First-principles data

rutile MoO2 (space group P42/mnm) was studied in LAK, where its net magnetization equals 0.7 μB per atom. Within PBE+D3(BJ), MoReSn2S8 (space group P3m1) (ε_biax = -1.5% in the (0001) plane) is found to have a lattice constant a of 3.342 Å, a c-axis lattice parameter of 23.69 Å, a theoretical density of 5.624 g/cm3, a mean distance to the closest neighbouring atom of 2.482 Å, a minimum distance from Re to its nearest neighbors of 2.402 Å and a d_max from Re to its first coordination shell of 2.406 Å. Within TPSS, GaIn2Sb2As (space group P3m1) is found to have a density of states within about 0.2 eV of the Fermi energy of 0.082 states/eV per atom. Within LAK, K2Hg3Ge2S8 (space group C2) (+1.5% uniaxial strain along [100]) is found to have a theoretical bandgap energy of 2.0 eV. Experimentally, unstrained K2Hg3Ge2S8 (monoclinic, C2) has a band gap of 2.7 eV. CsAu (space group Pm-3m) was studied in WC, where its theoretical smallest direct gap equals 1.383 eV. HfZrTi2Si4 (space group Pmmm) was studied in DFT-PBE, where its density of states within about 0.2 eV of the Fermi energy equals 0.526 states/eV per atom. Within DFT-HSE06, Al4TeSeS2 (space group P3m1) is found to have a theoretical bandgap energy of 1.2 eV. Within DFT-PBEsol, Ga2Al3P4As (space group R3m) is found to have a directionally averaged hole effective mass (harmonic mean) of 0.305 m0, a G_VRH of 46.73 GPa, a VRH-averaged elastic modulus E of 118.0 GPa, an elastic modulus C11 of 153.8 GPa and an elastic modulus C12 of 51.72 GPa.